formula  symmetry  theory  V/N [Å³/atom]
MnSnSbO6  No. 15  r²SCAN+U  11